DFT results

## monoclinic hafnium(IV) oxide, point defect Au_Hf, net magnetization 1 μB (q = +2), 0 μB (q = +1)
HISS results
remark: such values missed their lab check
vertical luminescence energy for conduction-band electron capture, initial defect charge +2: 4.48 eV